Computed values

SCAN0 run on triclinic ZnIn2S2Se2 (P1, no. 1), at p = 2 GPa finished: calculated Eg^dir = 3.122 eV
r2SCAN+SOC run on HfMoGe4 (C2/m) finished: density of states within about 0.2 eV of the Fermi energy = 0.288 states/eV per atom